[r²SCAN+rVV10 with HSE06 band edges] ordered GeTe0.5Se0.5 [R3m], N_Se: transition level above valence band (0/-1) = 0.01 eV, transition level below conduction band (0/-1) = 0.44 eV
[r²SCAN+rVV10] AgSbS3 [R-3]: energy above hull = 37 meV/atom, cohesive energy = 3.21 eV/atom, density = 4.95 g/cm³, formation energy with spin-orbit coupling = -0.170 eV/atom
[r2SCAN meta-GGA] Ta2ZnN4 [Fd-3m], (110) surface plane, top layer half a layer of N, then half a layer of Ta, half a layer of N and ZnTaN2, from the bulk band edges: electron affinity = 4.90 eV
[r2SCAN meta-GGA] Ruddlesden-Popper TiSr2O4 [I4/mmm], neutral V_Ti, Ti-rich: defect formation energy = 14.50 eV